DFT results

[WC] Ru6Al4SiGe in C2/m, No. 12 (remark: doubtful: it includes the strain energy of another functional's geometry): ΔH_mix relative to Ru3Al2Si (Cmmm) and Ru3Al2Ge (Cmmm) = 2.648 meV/atom